Computed values

C32H34N2O2Se2 (P-1) was studied in r²SCAN+rVV10, where its hole mass (harmonic mean over directions) equals 4.122 m_e.
Within PET-OMat-S (machine-learned potential), ReW8 (I4/mmm) is found to have an elastic constant C44 of 146.7 GPa, a Poisson's ratio (Hill average) of 0.290, a longitudinal speed of sound in a polycrystal of 5.066 km/s, a transverse speed of sound in a polycrystal of 2.752 km/s and an elastic Debye temperature of 362.4 K.
Within MACE-MPA-0 (machine-learned potential), Li2HSbS4 (P1) is found to have a volume of 22.3 Å³ per atom.
Sc5Pt4Li (P4/mmm) was studied in MACE-MPA-0 (machine-learned potential), where its elastic constant C44 equals 42.61 GPa, its Poisson's ratio (Hill average) equals 0.319, its longitudinal speed of sound in a polycrystal equals 3.807 km/s, its transverse speed of sound in a polycrystal equals 1.963 km/s and its elastic Debye temperature equals 248.5 K.
Within r²SCAN, NbP (Pnma) is found to have an elastic Debye temperature of 520.7 K.
Within PET-OMat-S (machine-learned potential), AgIn2AsSe2 (I-4m2) is found to have a formation energy of -0.36 eV per atom.
ZnRhSi2 (P4/nmm) was studied in HSE, where its volume equals 14.5 Å³ per atom.
C6H4F4Br2As2 (P-1) was studied in PET-MAD-S 1.6+D3(BJ) (machine-learned potential), where its shear modulus (Hill average) equals 2.74 GPa, its Young's modulus (Hill average) equals 7.18 GPa and its Poisson's ratio (Hill average) equals 0.310.